Computed values

## Hf3ZrO8 [Amm2]
DFT (PBE) results
maximum first-shell bond length around oxygen: 2.079 angstrom